1. theta-Al2O3, (100)-oriented surface, 5.8 Å film: DFT-LDA EA 3.37 eV [observed: Al2O3 (phase not stated): electron affinity = 1 eV]
2. ordered GaP0.4As0.6 in #8, (010)-oriented surface, 5.9 Å film: PBEsol+D3 EA 4.97 eV
3. ZrMgLi2O4 in #119, (100)-oriented surface, 10.5 Å film: optB86b-vdW EA 2.28 eV
4. 4H-Ge in P63/mmc, (0001) surface, 20.0 Å film, hydrogen-capped: HSE06 hybrid DFT EA 4.00 eV
5. W3MoS6Se2 in Cm, sheet, 1 layer: PBE+D3(BJ) (remark: doubtful) EA 3.62 eV
6. In2Cd2O5 in #164, isolated sheet, 1 layer: PBE+D3(BJ) EA 6.79 eV
7. HgSO4, Al_{Hg} in a sheet, 1 in 4: MS2 (remark: doubtful) EA 5.92 eV
8. ordered In0.5Ga0.5N, (11-20)-oriented film, about 8 Å thick (on the ordered crystal's own axes): r2SCAN meta-GGA EA 4.37 eV